Within HSE06 hybrid DFT, Pb4SeTeS2 (Cmmm) (remark: doubtful: it includes the strain energy of another functional's geometry) is found to have an alloy formation enthalpy from the Cmmm parent compounds Pb4SeTe3 and Pb4SeS3 of 41.89 meV atom⁻¹.